Calculated properties

When SrB2Se4 [R-3] is calculated with r2SCAN+rVV10 shifted to the HSE06 gap, the long-wavelength refractive index is 2.28, the optical dielectric constant is 5.21, the optical constant n at 589 nm is 2.43, the static electronic birefringence is 0.452, the Δn at 589 nm is 0.552 and the Abbe number V_d is 10.
When lanthanum tungsten oxide (La₂WO₆) [#14] is calculated with r2SCAN shifted to the HSE06 gap, the long-wavelength refractive index is 2.06, the optical dielectric constant is 4.26, the optical constant n at 589 nm is 2.12, the static electronic birefringence is 0.058, the Δn at 589 nm is 0.064 and the Abbe number V_d is 28.